Computed values

* GaMn₂Ti in P4/mmm: WC E_form -0.29 eV per atom
* Sc₃Ga₂InN₆ in Amm2, ε_biax = +2% in the (001) plane, all other strains zero: r²SCAN average nearest-neighbour interatomic distance 2.069 Å, shortest N–neighbor distance in the first coordination shell 1.987 Å, longest N bond length in the first coordination shell 2.332 Å
* Ni₅Mo₃ in Pmm2: HSE D(E) averaged from about 0.2 eV below to about 0.2 eV above E_F 0.682 states/eV per atom
* Au₂Pt₉Mn in P4/mmm: GGA-PBEsol volumetric mass density 20.15 g/cm3, average nearest-neighbour interatomic distance 2.744 Å, a 3.918 Å, lattice parameter c 11.84 Å, average distance from the Pt site to its 12 nearest neighbors 2.777 Å
* CdAg3 in P63/mmc: vdW-DF2 calculated band gap 0.00 eV
* Ga₂AgPd in P4/mmm: RPA@r²SCAN E_form -0.25 eV per atom
* ordered Mg₀.₂₅Cd₀.₇₅Te in I-42m, biaxially strained by -1.5% in the (110) plane: HSE atomic volume 34.3 A^3/atom
* chalcopyrite ZnGeAs₂: GGA-PBEsol E_form -0.13 eV per atom [experiment: formation enthalpy -73.2 kJ/mol]